First-principles data

Within optPBE-vdW, Zr5Ni4Al in P4/m (+0.8% uniaxial strain along [110]) is found to have an average DOS within approximately ±0.2 eV of the Fermi level of 0.711 states/eV per atom.

Within r2SCAN, orthorhombic S1 Sc3 in Cmcm, orthorhombic (+3% strain applied along the [010] axis) is found to have an average DOS within approximately ±0.2 eV of the Fermi level of 0.839 states/eV per atom, an E_strain of 4.845 meV atom⁻¹ and a uniaxial stress (tension positive) of 2.889 GPa.

Within HSE06, orthorhombic Al1 Cu2 Ga5 La2 in Amm2, orthorhombic (+2.4% strain applied along the [001] axis) is found to have an average DOS within approximately ±0.2 eV of the Fermi level of 0.257 states/eV per atom, an E_strain of 2.032 meV atom⁻¹ and a uniaxial stress (tension positive) of 1.403 GPa.

Within PBEsol, monoclinic C1 Ge2 Mo1 W1 Y2 in Cm, monoclinic (-1.5% strain applied along the [001] axis) (remark: doubtful: the average over energy may be far from the value at the Fermi level itself, and can even change the other way) is found to have an average DOS within approximately ±0.2 eV of the Fermi level of 0.272 states/eV per atom.

In4AlN4As in I-4m2 was studied in PBEsol, where its average DOS within approximately ±0.2 eV of the Fermi level equals 0.161 states/eV per atom.

Within r2SCAN+rVV10, trigonal Ir3 Si2 in P-3m1, trigonal ((0001)-plane biaxial strain: -2%) is found to have an average DOS within approximately ±0.2 eV of the Fermi level of 0.195 states/eV per atom.

Within r2SCAN, tetragonal Fe1 Mn3 Si4 Y2 in P-4m2, tetragonal is found to have an average DOS within approximately ±0.2 eV of the Fermi level of 0.524 states/eV per atom, a spin polarization P close to the Fermi level of -30.17 % and a maximum local spin moment of 2.475 μB.

Within r2SCAN, Co2Ti3Ge4 in C2/m is found to have an average DOS within approximately ±0.2 eV of the Fermi level of 0.593 states/eV per atom.

Within r2SCAN, tetragonal Ge1 Ni1 V1 in P4/nmm, tetragonal is found to have an average DOS within approximately ±0.2 eV of the Fermi level of 0.975 states/eV per atom.

tetragonal Co4 Eu1 P3 in P4/mmm, tetragonal was studied in PBEsol+SOC, where its average DOS within approximately ±0.2 eV of the Fermi level equals 0.675 states/eV per atom, its maximum local spin moment equals 6.417 μB and its maximum on-site orbital magnetic moment (absolute value) equals 0.351 μB.

Within PBEsol, cubic Pd1 Pt1 Ti6 in Pm-3, cubic is found to have an average DOS within approximately ±0.2 eV of the Fermi level of 1.274 states/eV per atom.

Within HSE03, monoclinic Ni6 Sn1 Sr2 in C2/m, monoclinic (-0.5% strain applied along the [100] axis) is found to have an average DOS within approximately ±0.2 eV of the Fermi level of 0.346 states/eV per atom, an E_strain of 0.013 meV atom⁻¹ and a uniaxial stress (tension positive) of -0.224 GPa.

Within PBEsol, cubic Au1 W3 in Pm-3n, cubic (+1.6% strain applied along the [111] axis) (remark: doubtful) is found to have an average DOS within approximately ±0.2 eV of the Fermi level of 0.623 states/eV per atom.

Within mBEEF, Fe3CoPd4 in C2/m is found to have an average DOS within approximately ±0.2 eV of the Fermi level of 0.472 states/eV per atom, a spin polarization P close to the Fermi level of -43.99 % and a maximum local spin moment of 3.260 μB.

tetragonal Au4 Ca1 Sn4 Sr1 in P4mm, tetragonal was studied in r2SCAN (remark: doubtful: the k-mesh, or the interpolation on it, may be too coarse), where its average DOS within approximately ±0.2 eV of the Fermi level equals 0.383 states/eV per atom.

tetragonal Ag5 Au2 in I4/mmm, tetragonal ((100)-plane biaxial strain: +2%) was studied in r2SCAN+D3(BJ) (remark: doubtful: the k-mesh, or the interpolation on it, may be too coarse), where its average DOS within approximately ±0.2 eV of the Fermi level equals 0.236 states/eV per atom.

Ti3CoPt2Si3 in P3m1 (+2% biaxial strain in the (0001) plane, other dimensions held) was studied in r2SCAN, where its average DOS within approximately ±0.2 eV of the Fermi level equals 0.558 states/eV per atom and its half-trace of the in-plane stress tensor (compression negative) equals 6.280 GPa.

Within HSE06, tetragonal Ag2 Co2 Ni1 in I4mm, tetragonal is found to have an average DOS within approximately ±0.2 eV of the Fermi level of 0.318 states/eV per atom, a spin polarization P close to the Fermi level of -33.97 % and a maximum local spin moment of 2.097 μB.

Within PBEsol, Ti3IrPd2Ge2Si in Amm2 is found to have an average DOS within approximately ±0.2 eV of the Fermi level of 0.751 states/eV per atom.

orthorhombic Au1 Cu1 Pd4 Sn2 in Pmmm, orthorhombic ((001)-plane biaxial strain: -4.5%) was studied in r2SCAN+SOC, where its average DOS within approximately ±0.2 eV of the Fermi level equals 0.468 states/eV per atom, its E_strain equals 40.88 meV atom⁻¹ and its half-trace of the in-plane stress tensor (compression negative) equals -9.847 GPa.

cubic Ir1 Sr2 in Fm-3m, cubic was studied in r2SCAN-L, where its average DOS within approximately ±0.2 eV of the Fermi level equals 0.917 states/eV per atom and its Fermi velocity averaged over the Fermi surface equals 3.446 10⁵ m/s.

tetragonal Ca2 Ga3 Hg4 Mg1 in P-4m2, tetragonal was studied in LDA, where its average DOS within approximately ±0.2 eV of the Fermi level equals 0.395 states/eV per atom.

MoTi2Se3Te3 in P3m1 was studied in r2SCAN+rVV10, where its average DOS within approximately ±0.2 eV of the Fermi level equals 0.357 states/eV per atom.

orthorhombic B3 Ga1 P2 Sb2 in Amm2, orthorhombic was studied in r2SCAN+SOC, where its average DOS within approximately ±0.2 eV of the Fermi level equals 0.112 states/eV per atom.